Calculated properties

transition-state theory on r2SCAN+rVV10 with PBEsol's prefactor predicts that the isolated Au adatom on Ti(0001) at an A step (square microfacet) (remark: this method missed its lab check on barriers) has a rate per path of hopping on the terrace (25 °C) of 5.1e+10 s⁻¹. transition-state theory on r2SCAN+rVV10 predicts that the isolated Zn adatom on Au(111) at an A step (square microfacet) (remark: this method missed its lab check on barriers) has a rate per path of hopping on the terrace (25 °C) of 1.9e+10 s⁻¹ and a rate per path of hopping on the terrace (100 °C) of 4.7e+10 s⁻¹. transition-state theory on r2SCAN+rVV10 gives the isolated Al adatom on Ag(111) at an A step (square microfacet) (remark: this method missed its lab check on barriers; the adatom is metastable, as it's lower once it enters or rearranges the surface; only a scale, as the barrier is under 3 kT) a rate per path of hopping on the terrace (25 °C) of 2.8e+11 s⁻¹, a rate per path of hopping on the terrace (100 °C) of 4.4e+11 s⁻¹, a rate per path of hopping on the terrace (250 °C) of 7.4e+11 s⁻¹ and a rate per path of hopping on the terrace (400 °C) of 9.9e+11 s⁻¹. transition-state theory on r2SCAN+rVV10 with RPBE's prefactor gives the isolated Ag adatom on Ni(111) at an A step (square microfacet) (remark: this method missed its lab check on barriers; only a scale, as the barrier is under 3 kT) a rate per path of hopping on the terrace (25 °C) of 1.1e+11 s⁻¹, a rate per path of hopping on the terrace (100 °C) of 1.7e+11 s⁻¹, a rate per path of hopping on the terrace (250 °C) of 2.9e+11 s⁻¹ and a rate per path of hopping on the terrace (400 °C) of 3.8e+11 s⁻¹. transition-state theory on RPBE with r2SCAN+rVV10's prefactor predicts that the isolated Cu adatom on Zn(0001) at an A step (square microfacet) (remark: the same calculation in r2SCAN+rVV10 missed its lab check on barriers; the adatom is metastable, as it's lower once it enters or rearranges the surface; only a scale, as the barrier is under 3 kT) has a rate per path of hopping on the terrace (25 °C) of 1.4e+12 s⁻¹, a rate per path of hopping on the terrace (100 °C) of 1.6e+12 s⁻¹, a rate per path of hopping on the terrace (250 °C) of 1.8e+12 s⁻¹ and a rate per path of hopping on the terrace (400 °C) of 1.9e+12 s⁻¹. transition-state theory on PBEsol with r2SCAN+rVV10's prefactor predicts that a single Au adatom at a B step (with a triangular microfacet) of Al(111) (remark: the same calculation in r2SCAN+rVV10 missed its lab check on barriers; only a scale, as the barrier is under 3 kT) has a rate per path of hopping on the terrace (25 °C) of 9.3e+10 s⁻¹, a rate per path of hopping on the terrace (100 °C) of 1.6e+11 s⁻¹, a rate per path of hopping on the terrace (250 °C) of 3e+11 s⁻¹ and a rate per path of hopping on the terrace (400 °C) of 4.2e+11 s⁻¹. transition-state theory on RPBE with PBEsol's prefactor gives the isolated Zn adatom on Hf(0001) at an A step (square microfacet) (remark: the same calculation in r2SCAN+rVV10 missed its lab check on barriers; the slab's magnetism may be an artefact) a rate per path of hopping on the terrace (25 °C) of 1.3e+10 s⁻¹ and a rate per path of hopping on the terrace (100 °C) of 3.6e+10 s⁻¹.